DFT-HSE06 gives a S substitutional on Br (site 1 of 2) in Tl₂PdFBr₃ (No. 38) (substitution level 1/12) (remark: doubtful: the run may have ended in a false, metastable or unconverged electronic or spin state) a calculated widest band gap in the vicinity of the Fermi level of 1.008 eV, a calculated gap between the highest occupied and lowest unoccupied levels of 0.000 eV and a maximum local spin moment of 0.414 Bohr magnetons.
Experimentally, undoped ZnSe (wurtzite, P63mc) has a band gap of 2.8 eV. DD-r²SCANH gives a Ta substitutional on Zn in wurtzite zinc selenide (dopant: Ta, 6.25%) a calculated widest band gap in the vicinity of the Fermi level of 1.358 eV, a calculated gap between the highest occupied and lowest unoccupied levels of 0.726 eV, a total magnetization of the cell of 3 Bohr magnetons and a maximum local spin moment of 1.602 Bohr magnetons.